HSE06 hybrid DFT run on ZrO2 in the tetragonal P42/nmc structure with Al replacing 12.5% of the cations and F replacing 6.25% of the anions, stress-free, one quasi-random Zr28Al4O60F4 cell (remark: the same calculation in r2SCAN+rVV10 missed its lab check; the tetragonal cell is distorted, and is tetragonal only on average) finished: mean strain-clamped static permittivity, electronic plus ionic = 38.6, smallest principal component of the clamped static dielectric tensor = 18.5, intermediate principal value of the clamped static dielectric tensor = 40.3, ε_max^S (static, largest principal value) = 57.1